First-principles data

* zircon-type ScAsO4 [I41/amd], (110) surface, 4.8 Å film: DFT-r2SCAN mean distance to the nearest neighbour 1.769 Å, distance between the film's outermost nuclei 4.335 Å, shortest distance between two atoms 1.693 Å
* cubic ZnO2 (zinc dioxide) [Pa-3, cubic], (110) surface, slab thickness = 6.9 Å: DFT-HSE06 mean distance to the nearest neighbour 1.649 Å, distance between the film's outermost nuclei 6.447 Å, shortest distance between two atoms 1.455 Å
* Ag2In [I41/amd], (101) surface, 8.2 Å film: DFT-r2SCAN mean distance to the nearest neighbour 2.901 Å, distance between the film's outermost nuclei 7.512 Å, shortest distance between two atoms 2.857 Å
* tetragonal BaIr2Sn2 intermetallic [P4/nmm, tetragonal], (100) surface, slab thickness = 4.5 Å: DFT-r2SCAN mean distance to the nearest neighbour 2.705 Å, distance between the film's outermost nuclei 3.307 Å, shortest distance between two atoms 2.528 Å
* Y3GaSe2 [Immm], (010) surface, 8.6 Å film: DFT-r2SCAN mean distance to the nearest neighbour 2.852 Å, distance between the film's outermost nuclei 6.106 Å, shortest distance between two atoms 2.745 Å
* tetragonal AsAuO4 (100) surface [I-4, tetragonal], slab thickness = 9.0 Å: DFT-HSE06 mean distance to the nearest neighbour 1.745 Å, distance between the film's outermost nuclei 7.916 Å, shortest distance between two atoms 1.687 Å
* trigonal tantalum vanadium oxide (Ta2VO6) [P-31m, trigonal], (11-20) surface, slab thickness = 7.7 Å: DFT-r2SCAN mean distance to the nearest neighbour 1.941 Å, distance between the film's outermost nuclei 7.136 Å, shortest distance between two atoms 1.858 Å
* monoclinic tantalum niobium carbide (Ta3NbC) [C2/m, monoclinic], (110) surface, slab thickness = 9.4 Å: DFT-r2SCAN mean distance to the nearest neighbour 2.332 Å, distance between the film's outermost nuclei 8.722 Å, shortest distance between two atoms 2.039 Å
* orthorhombic SrSn5 intermetallic [Immm, orthorhombic], (010) surface, slab thickness = 6.9 Å: DFT-r2SCAN mean distance to the nearest neighbour 3.024 Å, distance between the film's outermost nuclei 6.564 Å, shortest distance between two atoms 2.914 Å
* tetragonal cesium cobalt phosphide (CsCo2P2) [I4/mmm, tetragonal], (100) surface, slab thickness = 5.5 Å: DFT-r2SCAN mean distance to the nearest neighbour 2.420 Å, distance between the film's outermost nuclei 4.447 Å, shortest distance between two atoms 2.099 Å
* rhombohedral Rh4Ni intermetallic [R-3m, rhombohedral], (10-11) surface, slab thickness = 9.2 Å: DFT-PBEsol mean distance to the nearest neighbour 2.537 Å, distance between the film's outermost nuclei 8.292 Å, shortest distance between two atoms 2.481 Å
* monoclinic indium gold zirconium telluride (InAuZrTe3) [P21/m, monoclinic], (010) surface, slab thickness = 8.1 Å: DFT-PBEsol mean distance to the nearest neighbour 2.788 Å, distance between the film's outermost nuclei 7.527 Å, shortest distance between two atoms 2.675 Å
* Nb2CuZn3 [P63/mmc], (10-10) surface, 4.3 Å film: DFT-r2SCAN mean distance to the nearest neighbour 2.449 Å, distance between the film's outermost nuclei 2.782 Å, shortest distance between two atoms 2.416 Å
* YAgSe2 [P-421m], (100) surface, 13.2 Å film: DFT-HSE06 mean distance to the nearest neighbour 2.653 Å, distance between the film's outermost nuclei 13.28 Å, shortest distance between two atoms 2.518 Å
* orthorhombic Cu2In intermetallic [Cmcm, orthorhombic], (001) surface, slab thickness = 10.7 Å: DFT-r2SCAN mean distance to the nearest neighbour 2.568 Å, distance between the film's outermost nuclei 9.248 Å, shortest distance between two atoms 2.489 Å
* Ti4C2PSe [P-6m2], (11-20) surface, 8.0 Å film: DFT-r2SCAN mean distance to the nearest neighbour 2.177 Å, distance between the film's outermost nuclei 7.761 Å, shortest distance between two atoms 2.026 Å
* RhTeCl [C2/m], sheet, 2 layers: r2SCAN+D3(BJ) mean distance to the nearest neighbour 2.528 Å, height between the outermost atoms 8.530 Å, mean spacing of the layers 5.781 Å
* monoclinic scandium chromium fluoride (Sc2CrF8) [C2/m, monoclinic], (110) surface, slab thickness = 10.2 Å: DFT-HSE06 mean distance to the nearest neighbour 1.976 Å, distance between the film's outermost nuclei 11.05 Å, shortest distance between two atoms 1.816 Å
* Cs2AgBiCl6 [I4/m], (100) surface, 11.3 Å film: DFT-PBEsol mean distance to the nearest neighbour 2.753 Å, distance between the film's outermost nuclei 10.47 Å, shortest distance between two atoms 2.426 Å
* Sr4Mg3Zn2 [C2/m], (110) surface, 4.3 Å film: DFT-r2SCAN mean distance to the nearest neighbour 2.896 Å, distance between the film's outermost nuclei 3.219 Å, shortest distance between two atoms 2.680 Å
* hexagonal yttrium iron silicide (Y2Fe3Si) [P63/mmc, hexagonal], (10-10) surface, slab thickness = 8.8 Å: DFT-PBEsol mean distance to the nearest neighbour 2.542 Å, distance between the film's outermost nuclei 7.681 Å, shortest distance between two atoms 2.340 Å
* ScAuZnAl [F-43m], (110) surface, 4.5 Å film: DFT-r2SCAN mean distance to the nearest neighbour 2.699 Å, distance between the film's outermost nuclei 3.075 Å, shortest distance between two atoms 2.691 Å
* tetragonal Ta8Sn intermetallic [I4/mmm, tetragonal], (100) surface, slab thickness = 4.9 Å: DFT-r2SCAN mean distance to the nearest neighbour 2.704 Å, distance between the film's outermost nuclei 2.924 Å, shortest distance between two atoms 2.667 Å
* CoPt3Ni3 intermetallic, (010)-oriented film, about 7 Å thick, orientation given in the ordered crystal's axes, with gold in place of the outermost platinum: DFT-PBEsol mean distance to the nearest neighbour 2.480 Å, height between the outermost atoms 6.155 Å, distance from a replaced site to the nearest atom of the rest of the film 2.579 Å
* orthorhombic PdCu5 intermetallic [Cmmm, orthorhombic], (100) surface, slab thickness = 7.3 Å: DFT-r2SCAN mean distance to the nearest neighbour 2.492 Å, distance between the film's outermost nuclei 5.582 Å, shortest distance between two atoms 2.455 Å
* rhombohedral palladium nickel germanide (Pd2NiGe4) [R-3m, rhombohedral], (11-20) surface, slab thickness = 3.9 Å: DFT-r2SCAN mean distance to the nearest neighbour 2.388 Å, distance between the film's outermost nuclei 2.126 Å, shortest distance between two atoms 2.278 Å
* fluorite-type uranium dinitride (111) surface, slab thickness = 15.1 Å: DFT-HSE06 mean distance to the nearest neighbour 2.254 Å, distance between the film's outermost nuclei 13.51 Å, shortest distance between two atoms 2.250 Å
* tetragonal Fe2Na2OSe2 (100) surface [I4/mmm, tetragonal], slab thickness = 6.0 Å: DFT-PBEsol mean distance to the nearest neighbour 2.302 Å, distance between the film's outermost nuclei 4.163 Å, shortest distance between two atoms 1.944 Å
* tetragonal BaLi2SiTe4 (100) surface [I-42m, tetragonal], slab thickness = 15.0 Å: DFT-HSE06 mean distance to the nearest neighbour 2.706 Å, distance between the film's outermost nuclei 14.47 Å, shortest distance between two atoms 2.489 Å
* orthorhombic FeIr2Rh intermetallic [Pmm2, orthorhombic], (110) surface, slab thickness = 4.3 Å: DFT-PBEsol (remark: not the ground state) mean distance to the nearest neighbour 2.557 Å, distance between the film's outermost nuclei 2.151 Å, shortest distance between two atoms 2.547 Å
* hexagonal cesium scandium sulfide (CsScS2) [P63/mmc, hexagonal], (11-20) surface, slab thickness = 9.6 Å: DFT-HSE06 mean distance to the nearest neighbour 2.723 Å, distance between the film's outermost nuclei 9.405 Å, shortest distance between two atoms 2.436 Å
* MgHgS2 [Pna21], (100) surface, 14.2 Å film: DFT-HSE06 mean distance to the nearest neighbour 2.432 Å, distance between the film's outermost nuclei 12.28 Å, shortest distance between two atoms 2.339 Å